Simulation summary

DFT-HSE06 run on SrO2 in Immm finished: calculated E_g = 4.29 eV
DFT-HSE06 run on Rh5Cu in P4/mmm finished: lowest zone-center optical phonon frequency (negative if imaginary) = 88.64 cm⁻¹
DFT-PBEsol run on V2Pd5Rh in I4/mmm (remark: without LO-TO splitting) finished: highest phonon wavenumber at q = 0 (without LO–TO splitting) = 261 cm⁻¹
DFT-PBEsol run on ordered Ba0.5Sr0.25Ca0.25S in P2/m, [100] axis strained uniaxially by +0.75% finished: lowest zone-center optical phonon frequency (negative if imaginary) = 68.70 cm⁻¹
DFT-r2SCAN run on BaInGa3 in I-4m2, biaxial ε_∥ = +2%, (001) plane finished: lowest zone-center optical phonon frequency (negative if imaginary) = 51.98 cm⁻¹
DFT-r2SCAN run on ordered Ga0.5In0.5As0.5P0.25Sb0.25 in P2 finished: lowest zone-center optical phonon frequency (negative if imaginary) = 54.70 cm⁻¹
PET-OMat-S (machine-learned potential) run on YZrAl4 in F-43m finished: bulk modulus B_0 = 93 GPa
DFT-HSE06 run on LiSr2AgO4 in P4/mmm, -1.5% uniaxial strain along [001] finished: calculated E_g = 2.35 eV
DFT-PBEsol run on Y2TeSeF2 in C2/m (remark: doubtful) finished: static dielectric constant κ = 20.5
r2SCAN+D3(BJ) run on RbAgS in P63/mmc (remark: doubtful: it includes the strain energy of another functional's geometry) finished: heat of formation = -0.82 eV atom⁻¹
DFT-HSE06 run on RbBa2TaO5 in Immm finished: heat of formation = -2.73 eV atom⁻¹
SevenNet-0 (machine-learned potential) run on Nb4CuGa in I422 (remark: without LO-TO splitting) finished: highest phonon wavenumber at q = 0 (without LO–TO splitting) = 221 cm⁻¹